First-principles data

triclinic ordered Ba<sub>2</sub>Zn<sub>0.75</sub>Hg<sub>0.25</sub>As<sub>0.5</sub>P<sub>1.5</sub> (space group P1, No. 1) by N12 (remark: doubtful: it includes the strain energy of another functional's geometry) → enthalpy of mixing ΔH<sub>mix</sub> from the P1 end members Ba<sub>4</sub>Hg<sub>2</sub>AsP<sub>3</sub> and Ba<sub>4</sub>Zn<sub>2</sub>AsP<sub>3</sub> 2.719 meV atom⁻¹